DFT results

MgCdO2 [R3m] (+2.4% biaxial strain in the (0001) plane) was studied in r2SCAN meta-GGA (remark: doubtful: two programs disagree under PBEsol), where its κ_L,c(300 K) equals 15.73 W/(m K).

Within r2SCAN meta-GGA, AsGa3In3Sb5 [P3m1] (remark: doubtful) is found to have a κ_L,c(300 K) of 9.590 W/(m K).